At the PBE+D3(BJ) level, monoclinic ZrHf2S6 (No. 12) shows a lattice constant a of 13.08 Å, a lattice constant b of 3.616 Å, a lattice constant c of 8.492 Å, a density of 5.457 g/cm³, a mean distance to the nearest neighbour of 2.542 Å and a β of the conventional cell of 103.9 °.
At the SevenNet-0 (machine-learned potential) level, monoclinic Ta3MoO8 (No. 8) shows a volume of 14.1 Å³ per atom.
According to MEAM (force field), the (110) cubic AlCoNi surface (No. 216) (7.8 Å thick film) has a surface energy of 1.03 J/m².
At the HSE06@PBE level, the (010) surface of In2Al2BAs5 (Cm) (4.0 Å film) shows a calculated smallest direct gap of 2.212 eV.
At the DFT-PBEsol level, trigonal CuAl2 (No. 164) shows a density of states within about 0.2 eV of the Fermi level of 0.230 states/eV per atom and a mean Fermi velocity of 10.40 10⁵ m/s.
According to DFT-PBE, orthorhombic Pb3S2Se (No. 44) has a hole mass (harmonic mean over directions) of 0.154 m_e.
According to DFT-r2SCAN, the (10-10) hexagonal ZnPbSSe surface (No. 186) (10.2 Å thick film) has a mean distance to the nearest neighbour of 2.490 Å, a distance between the film's outermost nuclei of 11.41 Å and a shortest distance between two atoms of 2.306 Å.
According to DFT-PBEsol, a neutral vacant Ag site in hexagonal AlAg (No. 187) (36 atoms per supercell) has a mean outward shift of the defect site's first shell of neighbours of -0.057 Å and a largest shift of a host atom of 0.088 Å.
According to DFT-PBE, monoclinic Pb4SO3 (No. 6) has a mean electron effective mass of 0.62 electron masses.
At the DFT-PBE level, rhombohedral InScO3 (No. 161) shows a mean electron effective mass of 0.40 electron masses.
According to PBE+D3(BJ), a neutral Mo interstitial in hexagonal ordered W0.5Mo0.5S2 (No. 187) (-3% biaxial strain in the (0001) plane, 24-atom supercell) (remark: doubtful) has a net spin moment of the cell of 0.426 μB and a largest spin moment on one atom of 0.208 μB.
According to SevenNet-0+D3(BJ) (machine-learned potential), a neutral vacant La site (site 5 of 5) in trigonal YLa5O9 (No. 156) (supercell size: 45 atoms, reference: pure elements) has a formation energy of 11.43 eV.